Within PBE+D3, Ga6In6Te2SSe9 (#157) (remark: doubtful: it includes the strain energy of another functional's geometry) is found to have a formation enthalpy of -0.5 eV per atom.

Within GGA-PBEsol, Sb_{Mo} in ordered W0.5Mo0.5OS (#187) (ε_biaxial = -1%, strain plane (0001) in the ordered-cell basis, doping level 1/4) is found to have an electronic density of states near the Fermi level (within about 0.4 eV) of 0.289 states/eV per atom.

the (10-10) wurtzite ZnSe surface (t_film = 7.0 Å) was studied in GGA-PBE, where its computed energy gap equals 1.8 eV. Experimentally, bulk ZnSe (wurtzite, P63mc) has a band gap of 2.8 eV.

Ag3Mg (#139) was studied in GGA-PBE, where its electronic density of states near the Fermi level (within about 0.2 eV) equals 0.284 states/eV per atom and its average vF equals 12.89 10⁵ m/s.